Calculated properties

With MACE-MPA-0 (machine-learned potential), we obtain for the (100) surface plane of Al2La3Sn2 [Immm, #71] (6.6 Å film) a surface energy of 0.84 J/m².
With GGA-PBEsol, we obtain for the (111) surface of Ni6Zn2N [Fm-3m] (4.2 Å film) a surface energy of 2.09 J/m².
Calculations on the (100) surface plane of BrHSTl2 [P21/m, #11] (6.0 Å film) with GGA-PBEsol yield a surface energy of 0.09 J/m².
Calculations on the (001) surface plane of Pt2Rh [I41/amd, #141] (17.4 Å film) with HISS (remark: doubtful: it includes the strain energy of another functional's geometry) yield a surface energy of 2.54 J/m².